{"compound": "Zn_Si defect near the interface between amorphous SiO2 and the amorphous InGaZnO4 beneath it", "system": "1.1 Å into the amorphous SiO2 from interface 1, at a site bonded to 4 O, Fermi level at the VBM of amorphous InGaZnO4, against hcp Zn and Si", "method": "HISS", "remark": "one site in one model; not converged with the cell's size; a hybrid's energy for a metal is a doubtful reference; not checked against measurements", "E_f (q = +2) [eV]": 6.57, "E_f (q = +1) [eV]": 6.94}
{"compound": "an Al vacancy near the interface of Al2O3 on Al0.25Ga0.75N(0001)", "system": "4.1 Å into the Al0.25Ga0.75N from interface 2, the N face, (000-1), of Al0.25Ga0.75N against Al2O3, at a site bonded to 4 N, Fermi level at the VBM of Al0.25Ga0.75N, against fcc Al", "method": "HSE06", "remark": "one site in one model; the defect moves or rebonds away from this site; a hybrid's energy for a metal is a doubtful reference; not checked against measurements", "E_f (q = +3) [eV]": 6.65, "E_f (q = +2) [eV]": 7.74}
{"compound": "interstitial hydrogen near the interface of a HfO2/SiO2 stack on Si0.75Ge0.25(001) strained to the Si lattice", "system": "1.4 Å into the amorphous SiO2 from interface 1, the upper (001) face of Si0.75Ge0.25 against SiO2, bonded to 2 Si at charge +1, bonded to 1 Si at charge -1, Fermi level at the VBM of Si0.75Ge0.25, against H2 molecules", "method": "HSE06", "remark": "one site in one model; its depth differs with its charge; not checked against measurements", "E_f (q = +1) [eV]": 0.76}
{"compound": "O_i near the a-HfO2/a-Al2O3 interface", "system": "1.7 Å from interface 1 on the a-Al2O3 side, q = +2: 2 Al + 1 Hf neighbours, q = -2: 3 Al neighbours, EF = E_VBM(a-HfO2), O2 molecule as reference", "method": "HSE06", "remark": "one site in one model; its depth differs with its charge; not checked against measurements", "E_f (q = -1) [eV]": 3.40}
{"compound": "SiHF adsorbed on Si-terminated HfSi(210) (axes b < c < a)", "method": "RPBE//rev-vdW-DF2", "remark": "the same calculation in rev-vdW-DF2 missed its lab check", "ΔEf (vs. HF(g), SiH4(g), H2(g)) [eV]": -1.14}
{"compound": "NH2 adsorbate on Ru(10-15) predosed with 1.2 dmbd per square nanometre", "system": "1.69 nm² cell, dmbd: 2,3-dimethylbutadiene", "method": "r²SCAN+rVV10//rev-vdW-DF2", "remark": "the same calculation in rev-vdW-DF2 missed its lab check on clean surfaces", "formation energy with NH3(g) and H2(g) as reference states [eV]": -1.35}
{"compound": "C at an interstitial site near the interface between (0001)-oriented 4H-SiC and its Al2O3 overlayer", "system": "0.7 Å into the amorphous Al2O3 from interface 1, the Si face, (0001), of 4H-SiC against Al2O3, bonded to 1 C + 3 Si at charge +2, bonded to 4 Si at charge -2, Fermi level at the VBM of 4H-SiC, against graphite", "method": "r2SCAN", "remark": "one site in one model; the defect moves or rebonds away from this site; not checked against measurements", "E_f (q = 0) [eV]": 4.87}
{"compound": "CH3C(CH2)(CH3)N on the (110) surface of molybdenum precovered with 23.2 boron atoms per nm²", "system": "periodic surface cell of 1.12 square nanometres", "method": "RPBE//rev-vdW-DF2", "remark": "the same calculation in rev-vdW-DF2 missed its lab check on clean surfaces", "ΔEf (vs. CH4(g), NH3(g), H2(g)) [eV]": 3.50, "ΔΔE_ads vs. clean surface (positive = weaker binding) [eV]": 0.42}
{"compound": "CHOH adsorbed on CH2CHCH2-precovered Rh(211) with 2.8 CH2CHCH2 per nm²", "system": "periodic surface cell of 1.07 square nanometres", "method": "rev-vdW-DF2", "remark": "this method missed its lab check on clean surfaces", "ΔEf (vs. CH4(g), H2O(g), H2(g)) [eV]": 1.17}
{"compound": "Al(CH3CH(CH2)CH3)I adsorbed on Al-terminated D023-ZrAl3(110)", "method": "rev-vdW-DF2", "remark": "this method missed its lab check", "E_form using solid Al and CH4, HI and H2 gases as references [eV]": 0.04}
{"compound": "adsorbed CH3CH(CH3)NH on Al-terminated NiAl(100)", "method": "r²SCAN+rVV10//rev-vdW-DF2", "remark": "the same calculation in rev-vdW-DF2 missed its lab check", "ΔEf (vs. CH4(g), NH3(g), H2(g)) [eV]": 0.28}
{"compound": "a Si vacancy near the interface of SiO2 on Si0.5Ge0.5(001) strained to Si", "system": "7.9 Å into the Si0.5Ge0.5 from interface 1, at a site bonded to 2 Ge + 2 Si, Fermi level at the VBM of Si0.5Ge0.5, against Si", "method": "r2SCAN", "remark": "one site in one model; the defect moves or rebonds away from this site; not checked against measurements", "E_f (q = -3) [eV]": 4.21}
{"compound": "Hf(NH2)Br4/HfN(100) with mixed Hf/N termination", "method": "RPBE//rev-vdW-DF2", "remark": "the same calculation in rev-vdW-DF2 missed its lab check", "E_form using solid Hf and HBr, NH3 and H2 gases as references [eV]": -9.12}
{"compound": "atomic H adsorbate on Al-terminated Al3Ta(110) with a preadsorbed Al density of 17.2 per nm²", "system": "periodic surface cell of 1.4 square nanometres", "method": "optB88-vdW//rev-vdW-DF2", "remark": "the same calculation in rev-vdW-DF2 missed its lab check on clean surfaces", "E_f [reference species: H2(g)] [eV]": 0.01, "ΔΔE_ads vs. clean surface (positive = weaker binding) [eV]": -0.04}
{"compound": "Si-terminated tetragonal WSi2(112) with 7.2 H per nm² preadsorbed plus a further adsorbed H atom", "system": "periodic surface cell of 1.24 square nanometres", "method": "RPBE//rev-vdW-DF2", "remark": "the same calculation in rev-vdW-DF2 missed its lab check on clean surfaces; the layer rearranges into a higher form than its reference, and a lower one may exist", "E_f [reference species: H2(g)] [eV]": -0.24, "ΔΔE_ads vs. clean surface (positive = weaker binding) [eV]": 0.28}
{"compound": "H interstitial in an amorphous In-La mixed oxide (In:La = 5:1 by moles of metal)", "system": "site average, EF at the conduction-band edge, referenced to ½H2", "method": "DD-PBE0", "remark": "a learned potential made the glass; not checked against measurements", "E_f (q = +1) [eV]": -0.50, "E_form at charge -1 (only hydride sites included at charge -1) [eV]": 0.89}
{"compound": "Cu(P(CH3)3)Cp adsorbed on Al/Cu-terminated θ-CuAl2(101)", "method": "rev-vdW-DF2", "remark": "this method missed its lab check; a bond is so stretched that an adsorbate may be little more than its pieces; some starts fell apart, so it may be short-lived", "formation energy (against Cu(P(CH3)3)Cp(g)) [eV]": -1.72, "E_form using solid Cu and CH4, PH3 and H2 gases as references [eV]": 5.98}
{"compound": "interstitial H near the interface of pseudomorphic Si on Si0.75Ge0.25(001)", "system": "6.8 Å into the Si from interface 1, bonded to 2 Si at charge +1, bonded to 1 Si at charge -1, Fermi level at the VBM of Si0.75Ge0.25, against H2 molecules", "method": "HISS", "remark": "one site in one model; its depth differs with its charge; not checked against measurements", "E_f (q = +1) [eV]": 0.88}
{"compound": "vacant O site near the interface of orthorhombic-phase Hf0.5Zr0.5O2(100) on amorphous Al2O3", "system": "3.9 Å into the amorphous Al2O3 from interface 2, at a site bonded to 3 Al, Fermi level at the VBM of orthorhombic Hf0.5Zr0.5O2, against O2 molecules", "method": "HSE06", "remark": "one site in one model; a nearby site is lower; a lower state of another sort isn't counted; includes a wider rearrangement of the stack; not converged with the cell's size; a lower structure may be missing; not checked against measurements", "E_f (q = +2) [eV]": -2.16}
{"compound": "an interstitial O2 molecule in amorphous In-Zn oxide (In:Zn = 1:3)", "system": "at a site beside a void where it rests at charge 0 as a triplet O2 molecule, with O bonded to Zn at 2.45 Å, In at 2.46 Å, and O bonded to Zn at 2.34 Å, Fermi level at the conduction band minimum, against O2 gas", "method": "HSE06", "remark": "a learned potential made the glass; not checked against measurements, and a related check on crystals missed; without dispersion; one site in one model", "E_f (q = -1) [eV]": 0.63, "E_f (q = -2) [eV]": 0.33}
{"compound": "atomic H on mixed-terminated (Al/Rh) RhAl(110) precovered with 8.9 CH3 species per nm²", "system": "periodic surface cell of 1.01 square nanometres", "method": "RPBE//rev-vdW-DF2", "remark": "the same calculation in rev-vdW-DF2 missed its lab check on clean surfaces", "E_f [reference species: H2(g)] [eV]": 0.03, "ΔΔE_ads vs. clean surface (positive = weaker binding) [eV]": 0.39}
{"compound": "interstitial H near the interface of SiO2 on Ge(001)", "system": "2.4 Å into the amorphous SiO2 from interface 2, bonded to 1 O at charge +1, bonded to 1 H at charge -1, Fermi level at the VBM of Ge, against H2 molecules", "method": "r2SCAN", "remark": "one site in one model; its depth differs with its charge; not checked against measurements", "E_f (q = +1) [eV]": 0.12}
{"compound": "CHOH adsorbed on Ir(111) precovered with 2.5 Me-amd per nm²", "system": "1.61 nm² cell, Me-amd: N,N'-dimethylacetamidinate", "method": "RPBE//rev-vdW-DF2", "remark": "the same calculation in rev-vdW-DF2 missed its lab check on clean surfaces", "ΔEf (vs. CH4(g), H2O(g), H2(g)) [eV]": 1.81}
{"compound": "low-density amorphous InGaZnO4 (4.75 g/cm³) with one O atom replaced by Cl", "system": "oxygen position formerly bound to zinc at 1.95, 2.00 and 2.05 Å and indium at 2.06 Å, Fermi level at the bottom of the conduction band, relative to half a molecule each of Cl2 and O2", "method": "DD-PBE0", "remark": "a learned potential made the glass; not checked against measurements; one site in one model; includes a lasting rearrangement of the glass", "E_f (q = +1) [eV]": 1.78}
{"compound": "an O vacancy near the interface of amorphous ZrO2 on amorphous Al2O3", "system": "0.0 Å into the amorphous Al2O3 from interface 1, at a site bonded to 2 Al + 1 Zr, Fermi level at the VBM of amorphous ZrO2, against O2 molecules", "method": "r2SCAN", "remark": "one site in one model; a lower structure may be missing; not checked against measurements", "E_f (q = +2) [eV]": -1.38}
{"compound": "nitrogen on the oxygen site near the interface of SiO2 on polar-face Al0.25Ga0.75N", "system": "1.3 Å into the amorphous SiO2 from interface 1, the metal face, (0001), of Al0.25Ga0.75N against SiO2, at a site bonded to 1 Ga + 2 Si, Fermi level at the VBM of Al0.25Ga0.75N, against N2 molecules and O2 molecules", "method": "HISS", "remark": "one site in one model; not checked against measurements", "E_f (q = +1) [eV]": 3.97, "E_f (q = 0) [eV]": 4.44, "E_f (q = -1) [eV]": 6.55}
{"compound": "H adatom on Al-terminated RuAl(100) at an H precoverage of 16.7 nm⁻²", "system": "periodic surface cell of 1.07 square nanometres", "method": "optB88-vdW//rev-vdW-DF2", "remark": "the same calculation in rev-vdW-DF2 missed its lab check on clean surfaces; the layer rearranges into a higher form than its reference, and a lower one may exist", "E_f [reference species: H2(g)] [eV]": -0.20, "ΔΔE_ads vs. clean surface (positive = weaker binding) [eV]": 0.04}
{"compound": "F interstitial in amorphous In-Ga-Zn-O (In:Ga:Zn = 3:1:1)", "system": "site where it relaxes to a fluoride ion in the -1 charge state, d(F–In) = 2.17, 2.29, 2.35 Å, EF = EC, μ_F = ½E(F2)", "method": "HSE06", "remark": "a learned potential made the glass; not checked against measurements; one site in one model", "E_f (q = -1) [eV]": -3.11}
{"compound": "a Ga vacancy near the interface of SiO2 on the polar faces of GaN", "system": "1.2 Å into the GaN from interface 2, the N face, (000-1), of GaN against SiO2, at a site bonded to 4 N, Fermi level at the VBM of GaN, against α-Ga", "method": "r2SCAN", "remark": "one site in one model; the defect moves or rebonds away from this site; not converged with the cell's size; an unsure charge correction; not checked against measurements", "E_f (q = -3) [eV]": 10.16}
{"compound": "B_C defect near the polar-face SiO2/4H-SiC interface", "system": "1.3 Å into the 4H-SiC from interface 1, the Si face, (0001), of 4H-SiC against SiO2, at a site bonded to 4 Si, Fermi level at the VBM of 4H-SiC, against α-rhombohedral B and graphite", "method": "HISS", "remark": "one site in one model; not checked against measurements", "E_f (q = 0) [eV]": 2.65, "E_f (q = -1) [eV]": 3.56}
{"compound": "interstitial O near the interface of amorphous HfO2 on amorphous In3GaZn2O8", "system": "0.5 Å into the amorphous In3GaZn2O8 from interface 2, bonded to 1 Hf + 1 O + 2 Zn at charge 0, bonded to 2 Hf + 1 Zn at charge -2, Fermi level at the VBM of amorphous In3GaZn2O8, against O2 molecules", "method": "HSE06", "remark": "one site in one model; not checked against measurements", "E_f (q = 0) [eV]": 0.87}
{"compound": "adsorbed Al(CH3)2Cl2 on Al-terminated Ni2Al3(10-11)", "method": "RPBE//rev-vdW-DF2", "remark": "the same calculation in rev-vdW-DF2 missed its lab check", "E_form using solid Al and CH4, HCl and H2 gases as references [eV]": -2.22}